{"formula": "Cu2HgSiS2Te2", "sg": "Fmm2", "xc": "r2SCAN meta-GGA", "volumetric mass density [g/cm³]": 5.932, "avg. NN distance rNN [Å]": 2.362, "lattice parameter a [Å]": 8.306, "b lattice parameter [Å]": 8.338, "c-axis lattice parameter [Å]": 10.91, "mean distance d_avg of the 4 nearest atoms from the Si site [Å]": 2.335}